Computed values

formula  symmetry  system  theory  remark  result
Cd2HgSSe2  Imm2  (100) surface, 8.5 Å film  HSE06@PBE  -  calculated minimum vertical band gap 1.888 eV
Si6Sn3Ge2C  P3  -  r2SCAN meta-GGA  -  mean atomic volume 21.6 Å³ per atom
SrAl3Ga  I-4m2  -  GGA-PBE  -  formation energy -0.26 eV/atom
IrRh5 (1 0 0) surface  C2/m  13.3 Å film  RPBE  -  work function φ 4.73 eV
Ti2CrWC4  R-3m  -  GGA-PBE  doubtful: the cell and its end members may not have kept one structure  enthalpy of mixing ΔH_mix from the R-3m end members TiCrC2 and TiWC2 8.358 meV per atom
LiCrTiO4  Imma  neutral vacant Cr site, 28-atom cell  GGA-PBEsol  doubtful: the moment doesn't fit the electron count, so bands are partly filled on this k-mesh  total spin magnetic moment of the cell 2.113 μB; largest local magnetic moment (spin contribution) 1.774 μB
BiSbTe3  -  isolated sheet  GGA-PBEsol  -  calculated bandgap 0.72 eV
La2PtAuAl6  Cm  (010) surface, 4.3 Å film  GGA-PBEsol  -  work function φ 4.04 eV
CSi3  P3m1  neutral vacant Si site (next to 1 C), 36-atom cell  AM05  -  density of electronic states g(E) within roughly 0.4 eV on either side of the Fermi level 0.157 states/eV per atom
Hf3ZrPt4Ge4  P-43m  -  PET-OMat-S (machine-learned potential)  -  formation energy -0.98 eV/atom
CdIn2Se4 (1 0 1) surface  I-42m  10.6 Å film  GGA-PBEsol  -  ionization potential 5.79 eV
BiTaN2S  P-6m2  -  r2SCAN meta-GGA  -  density of electronic states g(E) within roughly 0.4 eV on either side of the Fermi level 0.124 states/eV per atom
ordered Sn0.2Si0.3Ge0.5  Cm  Sb substituting for Ge (site 2 of 5), 1 in 15  PET-OMAD-S (machine-learned potential)  -  ΔE_sub 0.54 eV
AgRhO2 (10-10) surface  P63/mmc  10.6 Å film  PW91  doubtful: it includes the strain energy of another functional's geometry  surface formation energy 1.05 J/m^2
GaSe  -  neutral Se vacancy (site 2 of 3) in a sheet, 36-atom cell  GGA-PBE  -  conduction band minimum below the vacuum level 3.92 eV
Zr3S4Se2  C2/m  -  DFT-LDA  -  mean atomic volume 22.0 Å³ per atom